Simulation summary

LuScPt2Bi2 (space group R3m) by PBE (remark: doubtful) => average DOS within approximately ±0.2 eV of the Fermi level 0.065 states/eV per atom